{"compound": "Cl substituting for Cu at the (112)[1-10] symmetric tilt grain boundary in θ-CuAl2", "system": "substituting for Cu 1.6 Å from the boundary plane, one solute atom per 0.83 nm²", "method": "r2SCAN meta-GGA", "remark": "not checked against measurements; the solute relaxes over 1 Å off that site", "energy change on moving the solute from a substitutional site in bulk CuAl2 to the segregation site [eV]": -1.02}